DFT results

SCAN+rVV10 gives ZrRhPtAu [No. 47] a volume per atom of 15.9 Å3/atom.